DFT results

the (100) HgGeSe2 surface [Pmn21] (9.8 Å film) was studied in DFT-PBEsol, where its avg. NN distance rNN equals 2.443 angstrom, its height difference between the highest and lowest nuclei in the film equals 8.842 angstrom and its minimum distance between any two atoms equals 2.287 angstrom.
Within DFT (LDA), V_{Si}^{×} (next to 2 Ni, 4 Pt and 4 Si) in NiPtSi2 [P4mm] (32-atom cell) is found to have a mean outward relaxation of the nearest neighbours around the defect of -0.050 angstrom and a maximum host-atom displacement of 0.199 angstrom.
Sc_{Ta} in ditantalum silicide [I4/mcm] (1 in 16) was studied in DFT-r2SCAN, where its unit-cell edge length a equals 6.189 angstrom, its c equals 5.063 angstrom, its ⟨d⟩ from the doped site to its 15 NNs equals 3.034 angstrom and its per-atom volume change ΔV/V0 equals 0.744 %.
N_{O} (site 3 of 4) in ordered Sn0.75Ge0.25O2 [Pmmm] (1 in 16) was studied in DFT-r2SCAN, where its unit-cell edge length a equals 3.142 angstrom, its unit cell dimension b equals 6.608 angstrom, its c equals 6.700 angstrom, its ⟨d⟩ from the doped site to its 3 NNs equals 2.075 angstrom and its per-atom volume change ΔV/V0 equals 1.046 %.